Simulation summary

| Formula | Space group | Case | Method | Remark | Result |
|---|---|---|---|---|---|
| a-Ru72B28 | - | without spin | RPBE on rescaled r²SCAN cells | not checked against measurements; a learned potential made the glass | density (ρ) 10.40 g cm⁻³ |
| wurtzite-structure GaN containing 12.5 at.% calcium and 12.5 at.% silicon relative to total cations | - | stress-free, one quasi-random Ga36Ca6Si6N48 cell | r²SCAN+rVV10 | - | density ρ 5.318 g cm⁻³; effective polar phonon frequency perpendicular to c 520 cm-1; effective polar-mode frequency along the c-axis 509 cm-1 |
| amorphous Mo3Si | - | melt-quenched | DFT (PBEsol) | not fully relaxed; a learned potential made the glass | density (ρ) 8.83 g cm⁻³; volume change from the Pm-3n crystal with as many atoms (uncertain by 0.5 points or more) 4.3 % |
| La,Al-codoped m-ZrO2 (P21/c), 3.12% La and 3.12% Al per cation site, compensating V_O on 1.56% of O sites | - | stress-free, one quasi-random Zr30LaAlO63 cell | r²SCAN+rVV10 | - | density ρ 5.772 g cm⁻³; effective infrared-active mode frequency 337 cm-1 |
| Mo (molybdenum) | Im-3m, no. 229 | H atoms dispersed at random in the lattice interstices, 6.0 per 100 lattice sites | DFT (PBEsol) | - | density ρ 10.4 g cm⁻³; ΔV/V_0 vs. the defect-free crystal with equal site count (uncertainty ≥ 0.5 percentage points) 1.2 % |
| tetragonal (P42/nmc) ZrO2 with Sr on 3.12% of the cation sites and compensating vacancies on 1.56% of the O sites | - | clamped to the polar phase's (111) plane at +1% biaxial strain, in its own lowest orientation, one quasi-random Zr31SrO63 cell | r²SCAN+rVV10 | - | density ρ 5.946 g cm⁻³; effective infrared-active mode frequency 203 cm-1 |
| Ta (elemental tantalum) | Im-3m, no. 229 | B atoms dispersed at random in the lattice interstices, 6.0 per 100 lattice sites | DFT (PBEsol) | - | density ρ 16.6 g cm⁻³; ΔV/V_0 vs. the defect-free crystal with equal site count (uncertainty ≥ 0.5 percentage points) 3.5 % |
| O-deficient, Sc-doped monoclinic Hf0.5Zr0.5O2 (P21/c), 6.25% of cation sites holding Sc and 1.56% of O sites empty for charge neutrality | - | clamped to the polar phase's (001) plane at -3% biaxial strain, in its own lowest orientation, one quasi-random Hf15Zr15Sc2O63 cell | r²SCAN+rVV10 | - | density ρ 8.027 g cm⁻³; effective infrared-active mode frequency 374 cm-1 |
| solid-phase Al(C6H15N)Br3 (with C6H15N given by the SMILES CCN(CC)CC) | - | molecular crystal, space group Pna21, 4 formula units per primitive cell, an ordered model of a disordered crystal | rev-vdW-DF2 | - | density ρ 2.074 g cm⁻³; shortest cell axis length 7.365 angstrom; second-smallest lattice parameter, median(a, b, c) 12.031 angstrom; length of the longest crystallographic axis 13.294 angstrom |
| Ti-doped tetragonal ZrO2 (P42/nmc) with 12.5% of the cation sites substituted | - | clamped to the polar phase's (001) plane at +2% biaxial strain, in its own lowest orientation, one quasi-random Zr28Ti4O64 cell | r²SCAN+rVV10 | the tetragonal cell is distorted, and is tetragonal only on average | density ρ 5.679 g cm⁻³; effective infrared-active mode frequency 241 cm-1 |
| P6_3mc ZnS | - | stress-free | r²SCAN+rVV10 | - | density ρ 4.177 g cm⁻³; effective polar phonon frequency perpendicular to c 281 cm-1; effective polar-mode frequency along the c-axis 277 cm-1 |
| W2N (ditungsten nitride) | I4_1/amd, no. 141 | randomly distributed O_N substitutional defects, 3.1 per 100 lattice sites, or 9% of the N sites | DFT (PBEsol) | - | density ρ 17.8 g cm⁻³; ΔV/V_0 vs. the defect-free crystal with equal site count (uncertainty ≥ 0.5 percentage points) 0.3 % |
| m-phase Hf0.5Zr0.5O2 (P21/c) with a silicon content of 18.8% of all cations | - | stress-free, one quasi-random Hf13Zr13Si6O64 cell | r²SCAN+rVV10 | the monoclinic phase is strongly distorted | density ρ 7.260 g cm⁻³; effective infrared-active mode frequency 346 cm-1 |
| gallium and vanadium co-doped tetragonal-phase Hf0.5Zr0.5O2 (P42/nmc), at 9.38% and 9.38% of cation sites, respectively | - | stress-free, one quasi-random Hf13Zr13Ga3V3O64 cell | r²SCAN+rVV10 | the tetragonal cell is distorted, and is tetragonal only on average | density ρ 7.624 g cm⁻³; effective infrared-active mode frequency 264 cm-1 |
| TiSi2 | Cmcm | randomly placed interstitial O atoms, 6.1 per 100 lattice sites | DFT (PBEsol) | - | density ρ 4.04 g cm⁻³; ΔV/V_0 vs. the defect-free crystal with equal site count (uncertainty ≥ 0.5 percentage points) 5.1 % |
| indium and tantalum co-doped tetragonal-phase HfO2 (P42/nmc), at 6.25% and 6.25% of cation sites, respectively | - | stress-free, one quasi-random Hf28In2Ta2O64 cell | r²SCAN+rVV10 | the tetragonal cell is distorted, and is tetragonal only on average | density ρ 10.325 g cm⁻³; effective infrared-active mode frequency 178 cm-1 |
| noncentrosymmetric orthorhombic Pca2₁ polymorph of HfO2 | - | (101) film at 0% biaxial strain | r²SCAN+rVV10 | - | density ρ 10.560 g cm⁻³; effective infrared-active mode frequency 312 cm-1 |
| solid C8H24N4O4Si (SMILES CN(C)O[Si](ON(C)C)(ON(C)C)ON(C)C) | - | molecular crystal, space group P21/c, 4 formula units per primitive cell | rev-vdW-DF2 | - | density ρ 1.229 g cm⁻³; lattice parameter along the unique axis 19.067 angstrom |
| wurtzite Al0.67Sc0.33N co-doped with Mg on 8.33% of cation sites and O on 8.33% of anion sites | - | stress-free, one quasi-random Al28Sc16Mg4N44O4 cell | r²SCAN+rVV10 | - | density ρ 3.359 g cm⁻³; effective polar phonon frequency perpendicular to c 603 cm-1; effective polar-mode frequency along the c-axis 444 cm-1 |
| In-doped wurtzite AlN with In on 16.7% of cation sites, confined to alternate (0001) planes | - | stress-free, Al40In8N48 cell | r²SCAN+rVV10 | - | density ρ 4.149 g cm⁻³; effective polar phonon frequency perpendicular to c 626 cm-1; effective polar-mode frequency along the c-axis 593 cm-1 |
| Al8Mo3 | C2/m, no. 12 | randomly distributed Mo_Al substitutional defects, 6.1 per 100 lattice sites, or 8% of the Al sites | DFT (PBEsol) | - | density ρ 5.56 g cm⁻³; ΔV/V_0 vs. the defect-free crystal with equal site count (uncertainty ≥ 0.5 percentage points) 0.7 % |
| scandium and tantalum co-doped tetragonal-phase Hf0.5Zr0.5O2 (P42/nmc), at 3.12% and 3.12% of cation sites, respectively | - | stress-free, one quasi-random Hf15Zr15ScTaO64 cell | r²SCAN+rVV10 | - | density ρ 8.277 g cm⁻³; effective infrared-active mode frequency 137 cm-1 |
| P42/nmc-phase ZrO2 whose cation sites are 6.25% Sc and whose O sites are 1.56% vacant, the vacancies compensating the dopant | - | clamped to the polar phase's (111) plane at -3% biaxial strain, in its own lowest orientation, one quasi-random Zr30Sc2O63 cell | r²SCAN+rVV10 | the tetragonal cell is distorted, and is tetragonal only on average | density ρ 5.871 g cm⁻³; effective infrared-active mode frequency 277 cm-1 |
| wurtzite-structure AlN containing 8.33 at.% beryllium and 8.33 at.% zirconium relative to total cations | - | stress-free, one quasi-random Al40Be4Zr4N48 cell | r²SCAN+rVV10 | - | density ρ 3.533 g cm⁻³; effective polar phonon frequency perpendicular to c 627 cm-1; effective polar-mode frequency along the c-axis 493 cm-1 |